{"compound": "LiCu2Au", "space_group": "I-4m2, #119", "system": "+2.4% isotropic strain within the (110) plane", "method": "N12-SX", "DOS within ~0.2 eV of EF [states/eV per atom]": 0.213, "mean magnitude of the group velocity on the Fermi surface [10⁵ m/s]": 12.10}
{"compound": "Pb4Sc5", "space_group": "C2/m, #12", "method": "r2SCAN meta-GGA", "DOS within ~0.2 eV of EF [states/eV per atom]": 0.676, "Voigt–Reuss–Hill shear modulus [GPa]": 34.67, "Young's modulus (Voigt–Reuss–Hill average) [GPa]": 88.46, "isotropic Poisson ratio (VRH)": 0.276, "vL (polycrystal) [km s⁻¹]": 3.741, "transverse elastic wave velocity in the polycrystal [km s⁻¹]": 2.082}
{"compound": "SnCu2Pd2", "space_group": "C2/m, #12", "system": "+1% isotropic strain within the (001) plane", "method": "WC+SOC", "DOS within ~0.2 eV of EF [states/eV per atom]": 0.401}
{"compound": "Ni2Te", "space_group": "Cmcm, #63", "method": "vdW-DF-cx", "DOS within ~0.2 eV of EF [states/eV per atom]": 1.174}
{"compound": "MoV2Se4Te2", "space_group": "P3m1, #156", "system": "fixed Ta2MoSe4Te2 cell", "method": "rVV10", "DOS within ~0.2 eV of EF [states/eV per atom]": 0.440, "spin polarization near the Fermi level [%]": -17.84, "maximum site-projected spin moment [μ_B]": 1.050}
{"compound": "TiSe2", "space_group": "P6_3mc, #186", "system": "at 3 gigapascals", "method": "GFN1-xTB (tight binding)", "remark": "doubtful: it relaxed to a cell whose proportions differ from the given one's by over 8%", "DOS within ~0.2 eV of EF [states/eV per atom]": 2.087}
{"compound": "NbHf3N", "space_group": "Pm-3m, #221", "method": "DFT (PBEsol)", "DOS within ~0.2 eV of EF [states/eV per atom]": 0.542, "Voigt–Reuss–Hill shear modulus [GPa]": 96.19, "Young's modulus (Voigt–Reuss–Hill average) [GPa]": 244.2, "elastic stiffness coefficient c11 [GPa]": 281.7, "elastic stiffness coefficient c12 [GPa]": 123.9, "elastic stiffness coefficient c44 [GPa]": 109.8}
{"compound": "PbTe", "space_group": "Pm-3m, #221", "method": "HSE06 hybrid DFT", "DOS within ~0.2 eV of EF [states/eV per atom]": 0.411, "mean magnitude of the group velocity on the Fermi surface [10⁵ m/s]": 6.869}
{"compound": "SnCoAu2", "space_group": "F-43m, #216", "method": "AM05", "DOS within ~0.2 eV of EF [states/eV per atom]": 0.891, "mean magnitude of the group velocity on the Fermi surface [10⁵ m/s]": 3.265, "spin polarization near the Fermi level [%]": -61.88, "maximum site-projected spin moment [μ_B]": 1.371}
{"compound": "La4GeAsTe2", "space_group": "P2/m, #10", "method": "BLYP", "DOS within ~0.2 eV of EF [states/eV per atom]": 0.373}
{"compound": "RuRbO3", "space_group": "R-3m, #166", "method": "LAK", "remark": "doubtful: the average over energy may be far from the value at the Fermi level itself, and can even change the other way", "DOS within ~0.2 eV of EF [states/eV per atom]": 0.499}
{"compound": "Pt3Ir3Cr2", "space_group": "Fmmm, #69", "system": "fixed Cr2Co3Ir3 cell", "method": "DFT (PBEsol)", "DOS within ~0.2 eV of EF [states/eV per atom]": 0.774, "spin polarization near the Fermi level [%]": 43.06, "maximum site-projected spin moment [μ_B]": 1.774}
{"compound": "Mo3Ru2Nb3", "space_group": "Immm, #71", "method": "mBEEF", "DOS within ~0.2 eV of EF [states/eV per atom]": 1.005}
{"compound": "NiCoCr4B4", "space_group": "Pmmm, #47", "system": "-1% isotropic strain within the (100) plane", "method": "OFR2", "DOS within ~0.2 eV of EF [states/eV per atom]": 0.673}
{"compound": "ZrTi4N5", "space_group": "I4/mmm", "method": "r2SCAN meta-GGA", "DOS within ~0.2 eV of EF [states/eV per atom]": 0.415, "Voigt–Reuss–Hill shear modulus [GPa]": 184.1, "Young's modulus (Voigt–Reuss–Hill average) [GPa]": 453.0, "elastic stiffness coefficient c11 [GPa]": 518.3, "elastic stiffness coefficient c12 [GPa]": 200.2, "elastic stiffness coefficient c13 [GPa]": 131.3}
{"compound": "Cr2La2C3", "space_group": "C2/m, #12", "method": "DFT (PBEsol)", "DOS within ~0.2 eV of EF [states/eV per atom]": 0.615}
{"compound": "ZnHg2Te3", "space_group": "P-3m1, #164", "method": "DFT-LDA", "DOS within ~0.2 eV of EF [states/eV per atom]": 0.480}
{"compound": "GaZn3Au4Ca2", "space_group": "P-4m2, #115", "method": "vdW-DF-C09", "remark": "doubtful", "DOS within ~0.2 eV of EF [states/eV per atom]": 0.421}
{"compound": "Zr2AlC MAX phase", "space_group": "P63/mmc", "method": "r2SCAN meta-GGA", "DOS within ~0.2 eV of EF [states/eV per atom]": 0.315, "Voigt–Reuss–Hill shear modulus [GPa]": 99.31, "Young's modulus (Voigt–Reuss–Hill average) [GPa]": 237.8, "elastic stiffness coefficient c11 [GPa]": 275.2, "elastic stiffness coefficient c12 [GPa]": 64.44, "elastic stiffness coefficient c13 [GPa]": 65.16}
{"compound": "Al5NiIrRu3", "space_group": "P4mm, #99", "method": "r2SCAN+rVV10", "DOS within ~0.2 eV of EF [states/eV per atom]": 0.464}
{"compound": "γ-ZrH", "system": "-0.8% isotropic strain within the (001) plane", "method": "DFT (PBEsol)", "DOS within ~0.2 eV of EF [states/eV per atom]": 0.557, "elastic strain energy [meV atom⁻¹]": 0.921, "direction-averaged in-plane stress σip (positive for tension) [GPa]": -1.094}
{"compound": "Ti2Mo2Ru", "space_group": "I4/mmm", "system": "+2.4% uniaxial strain along [100], other dimensions held", "method": "DFT (PBEsol)", "DOS within ~0.2 eV of EF [states/eV per atom]": 0.500, "elastic strain energy [meV atom⁻¹]": 9.984, "tension-positive uniaxial stress [GPa]": 9.461}
{"compound": "PtIrCu2Al6", "space_group": "P3m1", "method": "WC", "DOS within ~0.2 eV of EF [states/eV per atom]": 0.212}
{"compound": "YTi2S4I", "space_group": "P4/mmm", "system": "-1% biaxial strain in the (001) plane", "method": "r2SCAN meta-GGA", "DOS within ~0.2 eV of EF [states/eV per atom]": 0.597, "elastic strain energy [meV atom⁻¹]": 3.498, "direction-averaged in-plane stress σip (positive for tension) [GPa]": -2.087}